According to r2SCAN, UBN [Cmcm] has an energy release (−ΔE) for reaction with water ice of 2.57 eV per molecule.
At the r2SCAN level, LaN$_2$U [#166] shows an energy release (−ΔE) for reaction with water ice of 3.63 eV per molecule.
According to r2SCAN, URuB4 [Pbam] has an energy release (−ΔE) for reaction with water ice of 1.63 eV per molecule.
According to PBE, UAsS [P4/nmm] (species: ice, start: crystal) has an energy release (−ΔE) for reaction with water ice of 0.55 eV per molecule and a first-step mass uptake from ice of 5.2 %.
According to r2SCAN, UAsSe [P4/nmm] has an energy release (−ΔE) for reaction with water ice of 0.93 eV per molecule.
According to r2SCAN, U3P3S [R-3] (remark: the crystal is unstable) has an energy release (−ΔE) for reaction with water ice of 3.43 eV per molecule.
At the r2SCAN level, URuSb [P-62m] (remark: the crystal is unstable) shows an energy release (−ΔE) for reaction with water ice of 3.50 eV per molecule.
At the r2SCAN level, GeRuU [#62] (remark: the crystal is unstable) shows an energy release (−ΔE) for reaction with water ice of 3.42 eV per molecule.
At the PBE level, PSU [#107] (species: ice, start: crystal) shows an energy release (−ΔE) for reaction with water ice of 0.41 eV per molecule and a first-step mass uptake from ice of 6.0 %.